First-principles data

[DFT-r2SCAN] Ge (space group No. 227), tensile axis ∥ [110], all other σij = 0 (remark: not checked against measurements): engineering strain corresponding to the ideal tensile strength = 25 %
[r2SCAN+rVV10] the 180° domain wall on (11-20) in wurtzite SiC, the armchair inversion boundary: mean bond length dav of Si away from the domain wall = 1.885 Å, mean bond length dav of Si in the domain-wall layer = 1.875 Å, average Si bond length in the activated state for wall propagation = 1.870 Å
[r2SCAN-D4//ωB97X-D3(BJ)] the gas-phase dissociation RuH2(PF3)4 → RuH(PF3)4 + H (remark: not checked against measurements): BDE at 0 K = 3.11 eV
[DFT-HSE06] LuNiPb intermetallic (space group No. 189), geometry optimized at the r²SCAN level: ballistic conductance per unit area across the (0001) plane = 0.512 ×10¹⁵ S/m², ballistic conductance per unit area across the (101̄0) plane = 0.172 ×10¹⁵ S/m², ballistic conductance per unit area across the (112̄0) plane = 0.168 ×10¹⁵ S/m², ballistic conductance per unit area across the (101̄1) plane = 0.462 ×10¹⁵ S/m²
[B3LYP-D4/C-PCM with no outer waters] dication [Mg(NH₃)(H₂O)₅]²⁺ in water, octahedral, spin multiplicity 1: O–H bond length for the most positively charged H = 0.970 Å, zero-point vibrational energy = 417.0 kJ/mol, ligancy of Mg = 6
[LAK on r2SCAN geometries] amorphous InGaZnO4 (cooled at 3 K/ps), O atom (bonded to 2 In and 2 Zn; 2.95 Å from the defect) at interstitial H (charge +1; as a hydroxyl; nearest metals Zn at 2.4 Å, Zn at 2.4 Å, In at 2.6 Å, Zn at 2.7 Å and In at 2.9 Å) (remark: such values missed their lab check; a learned potential made the glass): oxygen-17 quadrupolar coupling C_Q = 2.68 MHz
[RPBE] α-Co, Cd_Co: site-projected magnetic moment at the solute, μ_solute = -0.1 μB, total magnetization change on defect formation = -2.5 μB
[DD-PBE0 + transition-state theory with r2SCAN prefactors] interstitial H in amorphous In-Ga-Zn oxide (In:Ga:Zn = 1:3:6), 154-atom sample no. 6 (remark: a learned potential made the glass; the activation energy is too high, to judge by measurements): log D (base 10, D in cm²/s) at 100 °C with EF pinned at the CBM and trapping in the -1 charge state = -18.1, log D (base 10, D in cm²/s) at 200 °C with EF pinned at the CBM and trapping in the -1 charge state = -14.3, log D (base 10, D in cm²/s) at 300 °C with EF pinned at the CBM and trapping in the -1 charge state = -11.8, log D (base 10, D in cm²/s) at 400 °C with EF pinned at the CBM and trapping in the -1 charge state = -10.1
[ωB97X-D3(BJ)] gaseous Se(SH)⁺, triplet, cation of: (sulfanyl)selenium (remark: a ground state's spin is unsure): harmonic wave number ν̃ of vibration 1 of 3 in order of increasing energy = 512 cm⁻¹, harmonic wave number ν̃ of vibration 2 of 3 in order of increasing energy = 783 cm⁻¹, harmonic wave number ν̃ of vibration 3 of 3 in order of increasing energy = 2647 cm⁻¹
[ωB97M-V/SMD//B3LYP-D4] fourth transition state in the aqueous cleavage of the Ge-O bond of Ge(OH)3-OSiH3 (a cluster model of SiGe's oxide) by H2SO4, 3 further explicit waters, etchant at 1 mol/L, its parts already together, associative path; at this point: Ge-O breaks: Ge–O(leaving group) Wiberg bond index = 0.05, intrinsic atomic orbital (IAO) charge on the Ge center = 1.78 e, charge of the departing O atom in the intrinsic atomic orbital basis = -0.90 e
[scalar-relativistic r2SCAN] isolated neutral Sr–Pb atom pair, energy: CM frame, scattering: classical, potential: repulsive part, state: lowest found (remark: not checked against measurements): transport cross section at 100 eV = 5.79 Å², transport cross section at 300 eV = 3.62 Å², transport cross section at 1000 eV = 2.05 Å², transport cross section at 3000 eV = 1.12 Å²
[ωB97M-V//PBE0-D3(BJ)] the gas-phase reaction LaPh3 → LaPh2 + Ph (remark: not checked against measurements): reaction enthalpy for bond cleavage at 298 K = 334.4 kJ/mol, reaction free energy at 298 K and 1 bar = 285 kJ/mol, reaction free energy at 500 K and 1 bar = 248 kJ/mol, reaction free energy at 700 K and 1 bar = 212 kJ/mol